First-principles data

According to r²SCAN+SOC, Hf2Ti2N3 in Imm2 (remark: doubtful: the average over energy may be far from the value at the Fermi level itself, and can even change the other way) has a density of states within about 0.2 eV of the Fermi level of 0.400 states/eV per atom.

According to r²SCAN, ordered Hf0.5Zr0.5Cu in P4mm (keeping the HfZrAg2 lattice) has a resistivity times mean free path, ρλ (in the basal plane) of 10.98 10⁻¹⁶ Ω m² and a resistivity times mean free path, ρλ (along c) of 21.07 10⁻¹⁶ Ω m².